- MnGeSb2(312) surface [No. 122]: r2SCAN+rVV10 (remark: may be polar) surface energy 0.7 J/m2
- HfTa2C2 [Fddd], (311) surface: r²SCAN surface energy 2.9 J/m2